Q: What does r²SCAN ΔSCF give for an added O atom (bonded to 2 Ti at 1.99 to 2.00 Å and 2 Zr at 2.20 to 2.67 Å; 1.9 Å into the amorphous ZrO2 from the electrode's outer plane) at interstitial O (1.9 Å into the amorphous ZrO2 from the electrode's outer plane) in a stack of amorphous ZrO2 capacitor with TiN(001) electrodes and 5.2 excess O atoms per nm² (remark: atoms' shifts narrowly missed their lab check; one small model of the interface; includes a wider rearrangement of the stack; the shift's zero is unsure by a few tenths of an eV)?
A: The core-level O 1s binding-energy shift (relative to the mean line 3 to 5.5 Å from the metal in the amorphous ZrO2 without the defect) is -0.36 eV.